Computed values

With AM05, we obtain for Cu3Co4Ni5 [Pmm2] (at 5 GPa) a DOS within ~0.4 eV of EF of 1.342 states/eV per atom, a spin polarization around the Fermi energy of -62.89 % and a largest local magnetic moment (spin contribution) of 1.646 μB.

Calculations on TiMo3S6Te2 [P3m1] with LDA yield a DOS within ~0.4 eV of EF of 0.233 states/eV per atom.

Calculations on NbVMo4 [P2_1/m] with HSE06 yield a DOS within ~0.4 eV of EF of 0.436 states/eV per atom.

Calculations on Nb2WHfO8 [Cmmm] with GGA-PBEsol yield a DOS within ~0.4 eV of EF of 0.463 states/eV per atom, a Voigt–Reuss–Hill shear modulus of 93.96 GPa, a Young's modulus (Voigt–Reuss–Hill average) of 250.7 GPa, a Poisson's ratio (Hill) of 0.334, a longitudinal wave velocity of the polycrystalline aggregate of 6.876 km s⁻¹ and a polycrystalline shear wave velocity of 3.433 km s⁻¹.